vacuum-separated HfO2 (010) slab containing 4 cation planes and constructed from the non-centrosymmetric orthorhombic structure (space group Pca2_1), uncapped clean surfaces, c-axis polar
functional: r2SCAN+rVV10
remark: not checked against measurements; it may have no barrier to the lower form; only metastable
surface stress f along the 5.04 Å cell axis (f > 0 for tension): -2.39 N/m
in-plane surface stress normal to the 5.04 Å lattice vector (positive = tensile): 1.02 N/m
magnitude of the shear component of the surface stress along the 5.04 Å axis: 0.01 N/m

vacuum-separated Hf0.5Zr0.5O2 (100) slab containing 6 cation planes and constructed from the non-centrosymmetric orthorhombic structure (space group Pca2_1), unpassivated surfaces, 1×2 in-plane supercell, polar direction c, Hf and Zr ordered in alternate layers
functional: r2SCAN+rVV10
remark: not checked against measurements
surface stress f along the 5.04 Å cell axis (f > 0 for tension): 1.04 N/m
in-plane surface stress normal to the 5.04 Å lattice vector (positive = tensile): 0.92 N/m
magnitude of the shear component of the surface stress along the 5.04 Å axis: 5.66 N/m